Q: What does rev-vdW-DF2 give for the surface reaction CH$_{3}$C(CH$_{2}$)N(ads) + O(ads) → CH$_{3}$C(CH)N(ads) + OH(ads) on Mo(321) (remark: this method missed its lab check)?
A: The activation energy E$_{a}$ (reference: reactants adsorbed separately) is 1.18 eV.

Q: What does r²SCAN+rVV10//rev-vdW-DF2 give for the reaction Ru(CH2CHCH2)* + O* → Ru(CH2CHCH)* + OH* on Ru(0001) (remark: the same calculation in rev-vdW-DF2 missed its lab check)?
A: The activation energy E$_{a}$ (reference: reactants adsorbed separately) is 1.69 eV.

Task: estimate the rev-vdW-DF2 result for the reaction Ir(MeCp)(cod)* + O* → Ir(MeCp)* + cyclo[CH(O)CH2CH2CHCHCH2CH2CH]* on Ir(211) (cod: 1,5-cyclooctadiene) (remark: this method missed its lab check; a much lower path may exist).
Answer: activation energy E$_{a}$ (reference: reactants adsorbed separately) 3.11 eV

Task: estimate the optB88-vdW//rev-vdW-DF2 result for the surface reaction CH$_{3}$OH(ads) + Cl(ads) → CH$_{3}$O(ads) + HCl(ads) on Rh(211) (remark: the same calculation in rev-vdW-DF2 missed its lab check; freeing the products takes more than this barrier; only an estimate, as no saddle converged; a reactant or product has no intact minimum).
Answer: activation energy E$_{a}$ (reference: reactants adsorbed separately) 1.29 eV